YVO4 (I41/amd), Rh substituting for Y, 1 in 6 / DFT (PBEsol) / net spin magnetization integrated over the cell 4 μ_B / maximum spin magnetic moment on a single atom 2.540 μ_B
Al$_{4}$SrBaO$_{8}$ (Imm2), H replacing O (site 2 of 3), dopant: H, 6.25% / DFT (PBEsol) / net spin magnetization integrated over the cell 1 μ_B / maximum spin magnetic moment on a single atom 0.063 μ_B
K2MgH4Cr2O10 (P-1), Cl substituting for O (site 2 of 5), 1 in 20 / DFT (PBEsol) / net spin magnetization integrated over the cell 1 μ_B / maximum spin magnetic moment on a single atom 0.685 μ_B
K$_{2}$CsBr$_{3}$ (P$\bar{3}$m1), S replacing Br (next to 6 K), on 1 of 12 sublattice sites / r2SCAN+rVV10 / net spin magnetization integrated over the cell 1 μ_B / maximum spin magnetic moment on a single atom 0.858 μ_B
magnesium peroxide (MgO$_{2}$) (Pa$\bar{3}$), Ru replacing Mg, on 1 of 8 sublattice sites / vdW-DF-cx / net spin magnetization integrated over the cell 2 μ_B / maximum spin magnetic moment on a single atom 0.838 μ_B
Sn$_{2}$Ge$_{3}$SiN$_{8}$ (R3m), neutral Sn vacancy (4-fold site), 28-atom host supercell / PBEsol+SOC (remark: doubtful: the moment doesn't fit the electron count, so bands are partly filled on this k-mesh) / net spin magnetization integrated over the cell 1.375 μ_B / maximum spin magnetic moment on a single atom 0.495 μ_B / largest absolute orbital contribution to an atom's magnetic moment 0.000 μ_B
SrGe2O5 (C2/c), In substituting for Ge (6-fold site), 1 in 8 / DFT (r2SCAN) / net spin magnetization integrated over the cell 1 μ_B / maximum spin magnetic moment on a single atom 0.272 μ_B
ZnO (F-43m), Fe substituting for Zn, 1 in 16 / WC (remark: doubtful: the moment doesn't fit the electron count, so bands are partly filled on this k-mesh) / net spin magnetization integrated over the cell 4.406 μ_B / maximum spin magnetic moment on a single atom 3.710 μ_B
Cs2NaTlF6 (Fm-3m), neutral Na interstitial, 40-atom cell / r2SCAN+D3(BJ)-ATM (remark: doubtful) / net spin magnetization integrated over the cell 0.926 μ_B / maximum spin magnetic moment on a single atom 0.114 μ_B
Ga$_{4}$In$_{3}$PAs$_{6}$ (P1), neutral Ga vacancy (site 4 of 4), 28-atom host supercell / DFT (PBEsol) (remark: doubtful) / net spin magnetization integrated over the cell 0.322 μ_B / maximum spin magnetic moment on a single atom 0.035 μ_B
YLi$_{2}$RbCl$_{6}$ (R$\bar{3}$), neutral Cl vacancy, 40-atom host supercell / DFT (PBEsol) / net spin magnetization integrated over the cell 1 μ_B / maximum spin magnetic moment on a single atom 0.135 μ_B
Zn$_{2}$CdMgSe$_{4}$ (I$\bar{4}$2m), Cu replacing Mg, on 1 of 5 sublattice sites / r2SCAN+D3(BJ)-ATM / net spin magnetization integrated over the cell 1 μ_B / maximum spin magnetic moment on a single atom 0.318 μ_B